DFT results

DFT-HSE06 run on monoclinic SrCd5Se6 (C2/m) finished: average nearest-neighbor distance at the 6-coordinate Cd site = 2.870 Å